- monoclinic Ga4AlIn3As8 (Pm): r2SCAN (remark: doubtful: it includes the strain energy of another functional's geometry) formation energy -0.43 eV/atom
- monoclinic ReMo4S10 (Cm): PBE+D3(BJ) formation energy -0.89 eV/atom
- chromatite (CrCaO4): PBE formation energy -2.41 eV/atom [experiment: formation enthalpy -1379 kJ/mol, or -2.382 eV/atom (tetragonal)]
- monoclinic In2Ga3ScN6 (Pm): RPBE (remark: doubtful: it includes the strain energy of another functional's geometry) formation energy 0.02 eV/atom